Computed values

According to B2GP-PLYP-D3(BJ)//ωB97X-D3(BJ), gaseous Nb(NtBu)Br2 (name: dibromo(tert-butylimido)niobium) (remark: not checked against measurements) has a vertical ionization energy of 7.71 eV, an adiabatic ionization energy of 7.28 eV, a vertical electron affinity of 1.33 eV, an adiabatic electron affinity of 1.62 eV and an anion vertical detachment energy of 1.84 eV.
At the ωB97M-V//ωB97X-D3(BJ) level, gaseous SnMe3(Me-amd) (name: (N,N'-dimethylacetamidinato)trimethyltin) (remark: not checked against measurements) shows a vertical ionization energy of 7.47 eV and an adiabatic ionization energy of 7.10 eV.
According to CCSD(T)//ωB97X-D3(BJ), gaseous SbFCl (name: chlorofluoroantimony) (remark: not checked against measurements) has a vertical ionization energy of 8.49 eV, an adiabatic ionization energy of 8.41 eV and a vertical electron affinity of 1.45 eV.
At the CCSD(T)//ωB97X-D3(BJ) level, gaseous AuBr (name: gold monobromide) (remark: not checked against measurements; includes a large, rough spin-orbit shift) shows a vertical ionization energy of 9.82 eV and an adiabatic ionization energy of 9.82 eV.
At the ωB97M-V//ωB97X-D3(BJ) level, gaseous B(SiMe3)Cl2 (name: dichloro(trimethylsilyl)borane) (remark: not checked against measurements) shows a vertical ionization energy of 9.70 eV, an adiabatic ionization energy of 8.80 eV, a vertical electron affinity of 0.12 eV, an adiabatic electron affinity of 0.54 eV and an anion vertical detachment energy of 1.07 eV.
According to PBE0-D3(BJ)//ωB97X-D3(BJ), gaseous Ga(EtCp) (name: (ethylcyclopentadienyl)gallium) (remark: not checked against measurements) has a vertical ionization energy of 8.34 eV and an adiabatic ionization energy of 7.73 eV.
According to CCSD(T)//ωB97X-D3(BJ), gaseous CaO (name: calcium monoxide) (remark: not checked against measurements) has a vertical ionization energy of 6.88 eV, an adiabatic ionization energy of 6.74 eV, a vertical electron affinity of 0.81 eV, an adiabatic electron affinity of 0.90 eV and an anion vertical detachment energy of 0.91 eV.
At the r2SCAN-D4//ωB97X-D3(BJ) level, gaseous FeOF2 (name: difluorooxoiron) (remark: not checked against measurements) shows a vertical ionization energy of 11.38 eV, a vertical electron affinity of 2.83 eV and an anion vertical detachment energy of 3.73 eV.
According to r2SCAN-D4//ωB97X-D3(BJ), gaseous InHEt (name: ethylhydridoindium) (remark: not checked against measurements) has a vertical ionization energy of 7.10 eV, an adiabatic ionization energy of 6.21 eV, a vertical electron affinity of 0.77 eV, an adiabatic electron affinity of 1.23 eV and an anion vertical detachment energy of 1.44 eV.
According to CCSD(T)//ωB97X-D3(BJ), gaseous YCl2 (name: yttrium dichloride) (remark: not checked against measurements) has a vertical ionization energy of 6.72 eV, an adiabatic ionization energy of 6.64 eV, a vertical electron affinity of 1.57 eV, an adiabatic electron affinity of 1.64 eV and an anion vertical detachment energy of 1.72 eV.
According to ωB97M-V//ωB97X-D3(BJ), gaseous Rh(hfac)(CO) (name: carbonyl(hexafluoroacetylacetonato)rhodium) (remark: not checked against measurements) has a vertical ionization energy of 8.61 eV, an adiabatic ionization energy of 8.37 eV, a vertical electron affinity of 1.74 eV, an adiabatic electron affinity of 2.26 eV and an anion vertical detachment energy of 2.85 eV.
At the r2SCAN-D4//ωB97X-D3(BJ) level, gaseous RuCl3(OH) (name: trichloro(hydroxo)ruthenium) (remark: not checked against measurements) shows a vertical ionization energy of 9.04 eV, an adiabatic ionization energy of 8.97 eV, a vertical electron affinity of 2.36 eV, an adiabatic electron affinity of 3.79 eV and an anion vertical detachment energy of 3.98 eV.